Simulation summary

At the HSE06 hybrid DFT level, a Si dangling bond (backed by three Si, a centre of the Pb family) near the interface of SiO2 on Si(001) under 1.5% biaxial tension (depth in Si = 0.9 Å, relative to interface 1) (remark: one site in one model; one charge is only metastable; this method failed its lab check) shows an optical (vertical) transition level ε<sub>opt</sub>(+1→0) above the valence band edge of Si of 0.18 eV, a relaxation energy after the vertical transition from charge +1 to 0 of 0.29 eV, an optical (vertical) transition level ε<sub>opt</sub>(0→+1) above the valence band edge of Si of -0.24 eV, a relaxation energy after the vertical transition from charge 0 to +1 of 0.14 eV and a ΔQ (+1/0) of 2.4 amu^½ Å.